Compound	Case	Functional	Remark	Result
shorted FeCAP made of (001)-oriented Pca21 HfO2 and (111)-oriented, titanium-terminated TiN electrodes	8 cation planes thick, rock-salt TiN strained to fit the film, abrupt single-domain model, polarization counted from cubic fluorite, with 1/2 F added for each outermost cation at its top interface, at the top electrode	PBEsol with a finer k-mesh on r2SCAN+rVV10 geometries	the same calculation in r2SCAN+rVV10 missed its lab check; includes any change in the interface's bonding	n-type Schottky barrier for P away from the electrode relative to P toward it 0.47 eV
ferroelectric Pca2_1 Hf0.5Zr0.5O2(001) film sandwiched between Mo(110) electrodes under short-circuit conditions	8 cation planes thick, ordered alloy, bcc Mo strained to fit the film, abrupt single-domain model, polarization counted from cubic fluorite, with Ti in place of all the outermost cations at its top interface, at the bottom electrode	TASK on r2SCAN+rVV10 geometries	the same calculation in r2SCAN+rVV10 missed its lab check; includes any change in the interface's bonding	n-type Schottky barrier for P away from the electrode relative to P toward it 0.07 eV
(0001)-oriented wurtzite Al0.67Sc0.33N between shorted (110)-oriented molybdenum electrodes	8 cation planes thick, ordered alloy with zigzag chains of the rarer cation, bcc Mo strained to fit the film, abrupt single-domain model, with Hf in place of all the outermost cations at its top interface, at the top electrode	RPBE on r2SCAN+rVV10 geometries	the same calculation in r2SCAN+rVV10 missed its lab check; includes any change in the interface's bonding	n-type Schottky barrier for P away from the electrode relative to P toward it -0.03 eV
shorted FeCAP made of (001)-oriented Pca21 Hf0.5Zr0.5O2 and (111)-oriented, titanium-terminated TiN electrodes	8 cation planes thick, ordered alloy, rock-salt TiN strained to fit the film, abrupt single-domain model, polarization counted from cubic fluorite, with 1/6 O added for each outermost cation at its top interface, at the top electrode	PBEsol with a finer k-mesh on r2SCAN+rVV10 geometries	the same calculation in r2SCAN+rVV10 missed its lab check; sensitive to spin; includes any change in the interface's bonding	n-type Schottky barrier for P away from the electrode relative to P toward it 0.11 eV
short-circuited Ir(111)/Hf0.5Zr0.5O2(111)/Ir(111) capacitor with the film in the ferroelectric Pca2_1 phase	6 cation planes thick, ordered alloy, fcc Ir strained to fit the film, abrupt single-domain model, polarization counted from cubic fluorite, with 1/2 N added for each outermost cation at its top interface, at the top electrode	TASK on r2SCAN+rVV10 geometries	the same calculation in r2SCAN+rVV10 missed its lab check; includes any change in the interface's bonding	n-type Schottky barrier for P away from the electrode relative to P toward it 0.60 eV
shorted FeCAP made of (001)-oriented Pca21 ZrO2 and (111)-oriented, titanium-terminated TiN electrodes	8 cation planes thick, rock-salt TiN strained to fit the film, abrupt single-domain model, polarization counted from cubic fluorite, with 1 O added for each outermost cation at its top interface, at the top electrode	r2SCAN+rVV10	this method missed its lab check; includes any change in the interface's bonding	n-type Schottky barrier for P away from the electrode relative to P toward it 0.14 eV; effective screening length 0.013 Å
ferroelectric Pca2_1 Hf0.5Zr0.5O2(001) film sandwiched between W(110) electrodes under short-circuit conditions	8 cation planes thick, ordered alloy, bcc W strained to fit the film, abrupt single-domain model, polarization counted from cubic fluorite, with 1/2 N added for each outermost cation at its top interface, at the bottom electrode	r2SCAN+rVV10	this method missed its lab check; includes any change in the interface's bonding	n-type Schottky barrier for P away from the electrode relative to P toward it -0.50 eV; effective screening length -0.038 Å